The recoil ejection of AlCl from the surface of clean Al(111) surface after addition of 3.6 Cl/nm² (kick along the outward normal to the group fragment of 1 Al and 1 Cl as a whole with ligands that it shared with its neighbours, which has 8 Al-Al and 1 Cl-Al bonds to the surface and whose Al lies 3.55 Å below the highest atom, 0.83 nm² cell at 0 K, one trajectory after a recoil of 4.001 eV) was studied in r2SCAN molecular dynamics, where its kinetic energy of the fragment of 1 Al and 1 Cl along the normal (at 159.52 fs) equals 0.57 eV, its kinetic energy of the fragment of 1 Al and 1 Cl along the normal (at 198.48 fs) equals 0.44 eV, its kinetic energy of the fragment of 1 Al and 1 Cl along the normal (at 245.23 fs) equals 0.38 eV and its kinetic energy of the fragment of 1 Al and 1 Cl along the normal (at 288.08 fs) equals 0.44 eV.